Calculated properties

Crystal & Symmetry & Theory & Remark & E_f [eV per atom] & expt. \\
\hline
Ni₃Zn₃Si & R-3m & PET-OMat-S (machine-learned potential) & - & -0.2 & - \\
Cu₂ZnPd & Fm-3m & DFT (r2SCAN) & - & -0.2 & - \\
CdIn₅ & P4/mmm & PET-OMAD-S (machine-learned potential) & - & 0.0 & - \\
NiAuIn & Imma & PET-OMat-S (machine-learned potential) & - & -0.1 & - \\
BaRuRhP₂ & I-4m2 & rVV10 & - & -1.0 & - \\
Hf₂TiTe₆ & P-3m1 & optB88-vdW & doubtful: it includes the strain energy of another functional's geometry & -0.8 & - \\
Mn₂VO₄ & C2/m & DFT-PBEsol & not the ground state & -1.7 & - \\
Lu₂Cl₃I₃ & P-6 & DFT (r2SCAN) & - & -2.0 & - \\
Zr₂AuAg & I4/mmm & PET-OMat-S (machine-learned potential) & - & -0.3 & - \\
Ti₃C₂N & P-3m1 & r2SCAN-L & doubtful: it includes the strain energy of another functional's geometry & -1.3 & - \\
Cu₂TlInSe₄ & I-4 & DFT-PBEsol & - & -0.3 & - \\
LuAuOS & Cmme & SevenNet-0 (machine-learned potential) & - & -1.9 & - \\
AuSeO₃ & P-1 & rVV10 & - & -0.4 & - \\
HfTaCoNi & Amm2 & r2SCAN+rVV10 & - & -0.3 & - \\
Na₃La₂AcTe₆ & C2/m & DFT (r2SCAN) & - & -1.7 & - \\
Rh₃Cd₂Sb & P-3m1 & r2SCAN+D3(BJ)-ATM+SOC & - & -0.3 & - \\
CdSiBr6 & R-3 & r2SCAN+D3(BJ)-ATM & - & -0.9 & - \\
CrMoNi₈ & P4/m & DFT-PBEsol & - & -0.1 & - \\
RuB₂ & Pmmn & RPA@r2SCAN & doubtful: it includes the strain energy of another functional's geometry & -0.3 & - \\
HfZrTa₂Se₈ & C2/m & rVV10 & - & -1.0 & - \\
Ti₂Ru₄RhAl₃ & P4mm & r2SCAN+rVV10 & - & -0.9 & - \\
RhCu & I4₁/amd & MS1 & doubtful: it includes the strain energy of another functional's geometry & 0.1 & - \\
ZnLa₂ & C2/c & hybrid DFT (HSE06) & doubtful: it includes the strain energy of another functional's geometry & -0.1 & - \\
InGa₂AlSb₄ & I-4 & DFT-PBEsol & - & -0.1 & - \\
CaPbTe₂ & R-3m & rMS-RPBEl & - & -1.0 & - \\
Mg₂CdO₃ & P4/nmm & RPA@r2SCAN & - & -2.4 & - \\
LiNbO3-type MgSiO₃ & - & N12 & - & -2.7 & MgSiO3 (enstatite, Pbca): formation enthalpy = -1549 kJ/mol (298 K) \\
AuAgSe₄ & P2/c & hybrid DFT (HSE06) & doubtful: it includes the strain energy of another functional's geometry & -0.1 & - \\
In₃Al₂As₂P₃ & Imm2 & DFT (r2SCAN) & - & -0.5 & - \\
Rh₄Zn₃Al & I4/mmm & DFT-PBEsol & - & -0.6 & - \\
Pb₄Sn₂SeSTe₄ & C2 & r2SCAN+rVV10 & - & -0.5 & - \\
ZrSn2O6 & P-31m & hybrid DFT (HSE06) & - & -2.2 & - \\